Computed values

crystal & space group & case & functional & remark & result \\
\hline
Ag3P11 & Cm & O on P's site, site 2a at 0.81 0 0.04, in the growth that favours it most & r2SCAN with HSE06 band edges & - & formation energy for E$_{F}$ in the middle of the band gap 1.75 eV \\
BaZrO3 & I4/mcm & Nb on Zr's site & DD-RSH-CAM & - & charge-state transition level (+/0) referenced to the VBM 4.46 eV; charge-state transition level (+/0) under the CBM 1.37 eV; charge-state transition level (0/-) referenced to the VBM 5.00 eV; charge-state transition level (0/-) under the CBM 0.82 eV; charge-state transition level (-/2-) referenced to the VBM 5.54 eV; charge-state transition level (-/2-) under the CBM 0.29 eV \\
ordered Ge$_{0.75}$Si$_{0.25}$(1 0 1) surface & P$\bar{4}$m2 & terminated by 2 Ge over GeSi, from the bulk band edges & r2SCAN & - & ionization potential (IP) 4.9 eV \\
Rb2CuTaSe4 & Fddd & Rb vacancy & r2SCAN+rVV10 with HSE06 band edges & further charges may be stable & number of unpaired electrons in the 0 charge state 1; number of unpaired electrons in the -1 charge state 0.00 \\